Simulation summary

We ran r²SCAN on NbTaScLaO8 (space group Cm, monoclinic) and found that its hole eff. mass (directional harmonic avg.) is 3.930 m₀.
We ran GLLB-SC on SbAsS3 (space group Pmn21, orthorhombic) and found that its hole eff. mass (directional harmonic avg.) is 0.744 m₀.
When AgLi3F4 (space group Im-3m, cubic) is calculated with PBE (remark: doubtful), the hole eff. mass (directional harmonic avg.) is 1.207 m₀.
We ran r²SCAN on AgNa3Ge2S6 (space group P1, triclinic) (remark: doubtful) and found that its hole eff. mass (directional harmonic avg.) is 1.386 m₀.
When GeBiSbTe4 (space group P2/m, monoclinic) is calculated with rev-vdW-DF2, the hole eff. mass (directional harmonic avg.) is 0.068 m₀.
We ran PBE on ScGaAl2O6 (space group R3) and found that its hole eff. mass (directional harmonic avg.) is 1.201 m₀.
We ran PBE+D4 on H4MgZnO4 (space group C2/m) (remark: doubtful) and found that its hole eff. mass (directional harmonic avg.) is 1.335 m₀.
When GeSb2S2Te2 (space group R3m) is calculated with rev-vdW-DF2 (remark: doubtful), the hole eff. mass (directional harmonic avg.) is 0.854 m₀.
When an atomically thin sheet of cadmium dichloride (CdCl2) (space group R-3m, rhombohedral) (layer count 2) is calculated with PBE+D3(BJ) (remark: doubtful), the hole eff. mass (directional harmonic avg.) is 1.157 m₀.
We ran PBE+D3(BJ) on an atomically thin sheet of Sn2SeS3 (space group P-3m1, trigonal) (layer count 3) (remark: doubtful) and found that its hole eff. mass (directional harmonic avg.) is 0.501 m₀.
When InAlO3 (space group C2/m) is calculated with LDA (remark: doubtful), the hole eff. mass (directional harmonic avg.) is 3.762 m₀.
We ran revPBE on Cd6S3TeSe2 (space group P31m, trigonal) and found that its hole eff. mass (directional harmonic avg.) is 0.239 m₀.
When a sheet of BAs (space group P3m1) (2 layers) is calculated with LDA (remark: doubtful), the hole eff. mass (directional harmonic avg.) is 1.441 m₀.
When Al3ScO6 (space group Cm, monoclinic) is calculated with PBEsol, the hole eff. mass (directional harmonic avg.) is 2.148 m₀ and the highest Γ-point phonon frequency of the simulation cell is 818.6 1/cm.
We ran PBE on Ti2CO6 (space group C222) (remark: doubtful) and found that its hole eff. mass (directional harmonic avg.) is 2.084 m₀.
When Ga2TeSe (space group P3m1, trigonal) is calculated with PBE+D3, the hole eff. mass (directional harmonic avg.) is 0.114 m₀.
We ran r²SCAN+D3(BJ) on SnGe2SiO8 (space group Imm2, orthorhombic) and found that its hole eff. mass (directional harmonic avg.) is 1.346 m₀.
When an atomically thin sheet of BiSb3Se2Te4 (space group Cm, monoclinic) (layer count 2) is calculated with r²SCAN+D3(BJ), the hole eff. mass (directional harmonic avg.) is 0.498 m₀.
We ran PBEsol on PtRbCsCl6 (space group F-43m, cubic) and found that its hole eff. mass (directional harmonic avg.) is 2.911 m₀, its G_Hill is 7.17 GPa, its Young's modulus E in the Hill approximation is 18.05 GPa, its highest Γ-point phonon frequency of the simulation cell is 335.8 1/cm, its E_mix (ref. Cs2PtCl6 and Rb2PtCl6, both Fm-3m) is 2.350 meV atom⁻¹ and its Poisson's ratio (Voigt–Reuss–Hill average) is 0.258.
When InScZnO4 (space group R3m) is calculated with PBEsol, the hole eff. mass (directional harmonic avg.) is 1.938 m₀, the G_Hill is 53.29 GPa, the Young's modulus E in the Hill approximation is 144.0 GPa, the c11 is 254.5 GPa and the c12 is 161.7 GPa.
We ran PBE+D3(BJ) on zinc silicon nitride (ZnSiN2) (space group P21/c, monoclinic) (remark: doubtful) and found that its hole eff. mass (directional harmonic avg.) is 1.268 m₀.
We ran r²SCAN on A-type yttrium sesquioxide (space group P-3m1, trigonal) and found that its hole eff. mass (directional harmonic avg.) is 0.948 m₀.
We ran GLLB-SC on ZrSiC2 (space group P63mc, hexagonal) and found that its hole eff. mass (directional harmonic avg.) is 0.910 m₀.
We ran PBE+D3(BJ) on BiSbI6 (space group P312, trigonal) and found that its hole eff. mass (directional harmonic avg.) is 1.818 m₀.